Fr2AgSbI6 (space group Fm-3m, no. 225) by r²SCAN+rVV10 → electron band mass 0.21 m_0
rhombohedral AgTaO3 (space group R3c, no. 161) by r2SCAN meta-GGA → electron band mass 0.51 m_0